PBEsol gives FeCo4Ni3 (space group #115) a DOS near EF (about ±0.2 eV) of 0.861 states/eV per atom, a spin polarisation near the Fermi level of -65.06 % and a largest atomic spin magnetic moment of 2.671 μ_B.
PBE+U predicts that Cs2AgNi3F12 (space group #166) has a total magnetic moment per atom of 0.18 μB per atom.